First-principles data

1. amorphous In-Ga-Zn oxide (In:Ga:Zn = 3:1:2), Ga atom (bonded to 4 O; 2.72 Å from the defect) at interstitial H (charge -1; as H on metal; nearest metals In at 1.8 Å, Zn at 2.0 Å, Ga at 2.7 Å, In at 2.8 Å and Zn at 2.9 Å): LAK on r2SCAN geometries (remark: such values missed their lab check; a learned potential made the glass; usually not the lowest form at this charge; includes a lasting rearrangement of the glass) C_Q (e²qQ/h) of ⁷¹Ga 17.5 MHz
2. amorphous In-Ga-Zn oxide (In:Ga:Zn = 1:4:1), Ga atom (bonded to 5 O at 1.89 to 1.99 Å), defect-free, quenched sample 3: LAK on r2SCAN geometries (remark: such values missed their lab check; a learned potential made the glass) C_Q (e²qQ/h) of ⁷¹Ga 24.6 MHz